Computed values

Crystal & Space group & Functional & Bulk modulus B [GPa] \\
\hline
tetragonal SnCuNi$_{2}$ & P4/mmm & DFT-PBEsol & 171 \\